formula; space group; case; method; remark; mean lattice thermal conductivity κ_L at 300 K (BTE, machine learning potential) [W/(m K)]; lattice thermal conductivity along the most conductive direction at 300 K from the Boltzmann transport equation with a machine-learned potential [W/(m K)]; MLIP-BTE phonon thermal conductivity at 300 K, minimised over all directions [W/(m K)]; highest-to-lowest directional ratio of lattice thermal conductivity κ_l at 300 K obtained by solving the BTE with a machine learning potential (MLP); average isotopically pure lattice thermal conductivity at 300 K (BTE, machine-learning potential) [W/(m K)]; lattice thermal conductivity κ_a at 300 K (Boltzmann transport, ML potential) [W/(m K)]
Cs1 Fe1 O4 Si1; No. 26; temperature: 300; Boltzmann equation in PET-OMat, on a structure that the potential relaxed and DFT didn't; without scattering by spins; 1.39; 2.46; 0.74; 3.34; 1.40; 0.74
Mn4 N1 Ti4; No. 166; temperature: 300; Boltzmann equation in PET-OMat, on a structure that the potential relaxed and DFT didn't; "without scattering by electrons or spins; metallic, and in good metals electrons carry most of the heat; the lattice part leaves out scattering by electrons, so may be too high"; 17.18; 19.03; 16.26; 1.17; 17.82; 16.26